Calculated properties

amorphous Ga-Zn oxide (Ga:Zn = 1:5), Zn atom (bonded to 4 O at 1.99 to 2.14 Å), defect-free, quenched sample 5 / DFT-r2SCAN (remark: such values missed their lab check; a learned potential made the glass) / quadrupole coupling C_Q of ⁶⁷Zn 19.4 MHz / field-gradient asymmetry η 0.34
pristine W(110), surface W atom (bonded to H and 10 W, and to O of the adsorbate; 0.1 Å above the adsorbate-free surface's top heavy atom) beside the adsorbed product of the step H2O → OH* + H* (H2O dissociates at a bond to H), surface coverage 0.88 nm⁻² / RPBE ΔSCF on r²SCAN+rVV10 geometries (remark: its lab check passed, but had no case like this; the product may have lower forms) / core-level W 4f7/2 binding energy (from the Fermi level, calibrated to one measured line) 31.41 eV / core-level W 4f7/2 binding-energy shift (relative to the substrate's own line) 0.02 eV